Computed values

Mo3Ba2O10 in C2/m, #12 | r²SCAN+U shifted to the HSE06 gap | theoretical onset above band gap: 0.09 eV | onset of direct absorption at 10 per μm: 3.28 eV | direct absorption at 589 nm: 5.1 per μm | efficiency of an ideal solar cell 0.5 μm thick by direct absorption: 30.5 %
PtCs3O2 in Pnnm, #58 | r²SCAN+rVV10 shifted to the HSE06 gap | theoretical onset above band gap: 0.11 eV | onset of direct absorption at 10 per μm: 1.71 eV | direct absorption at 589 nm: 0.13 per μm | efficiency of an ideal solar cell 0.5 μm thick by direct absorption: 14.5 %